Calculated properties

Formula, Space group, Theory, Remark, Volume [Å³/atom]
Cd3Zn2Te5, I-4m2, PBEsol, -, 31.6
Ti8Co3Ni, C2/m, MACE-MPA-0 (machine-learned potential), -, 14.5
LaWO4, C2/c, PET-OMAD-S (machine-learned potential), -, 13.7
YMn3Al2Ga2O12, C2/m, SevenNet-0 (machine-learned potential), not the ground state, 9.9
MoPAs, C2/m, PET-OMat-S (machine-learned potential), -, 15.8
Ca2Cu3Ge, P63/mmc, PBEsol, -, 17.0
Ti2IrO5, C2/m, MACE-MPA-0 (machine-learned potential), -, 11.7
IrGeP, Pmn21, r2SCAN, -, 15.9
L12 AuAg3, -, HSE06, -, 17.6
HfTe4, P4/mcc, optB88-vdW, -, 32.9
Hf4FeZn, P4/mmm, HSE06, "doubtful: a missing or small moment may come from starting with too little spin, or none", 18.8
Sc2SiTe, R-3m, PET-OMat-S (machine-learned potential), -, 23.1
Ir4Ag2Rh, Cmcm, PET-OMat-S (machine-learned potential), -, 15.3
KTiPSe5, C2/m, PBEsol, -, 27.2
TaNb2Mo9, Immm, optPBE-vdW, -, 16.4
Hf3Cr2FeAu3Si6, F222, r2SCAN, -, 15.9
ordered Ga0.2In0.8As0.4Sb0.6, Cm, PBEsol, -, 30.9
Mo2AsP2, Cm, PBEsol, -, 15.6
Hf2TaRu, P4/mmm, r2SCAN, -, 18.4
hexagonal strontium nickelate, P63/mmc, r2SCAN, -, 11.9
yttrium orthochromite, Pnma, CHGNet 0.3.0 (machine-learned potential), not the ground state, 11.5
BZrN2Cl, I-4m2, PBEsol, -, 13.5
Ru3PtGeSi3, P4mm, r2SCAN, -, 13.1
tin ditelluride, P-3m1, optB86b-vdW, -, 31.1
ScCo6Ge4Si2, P6/mmm, r2SCAN, -, 12.4
Li3AcP2, P-3m1, r2SCAN+D3(BJ)-ATM, -, 18.8
BaTaSbO6, P312, HSE06, -, 15.8
HfSeTe, P21/m, rev-vdW-DF2, -, 28.0
LaZn4Ga2, P2/m, r2SCAN, -, 18.0
PbFCl-type dysprosium oxide chloride, -, r2SCAN, -, 17.0
Bi4Sb2Se4Te5, Cm, r2SCAN+D3(BJ), -, 31.8
Si3CO8, C2, r2SCAN, -, 14.0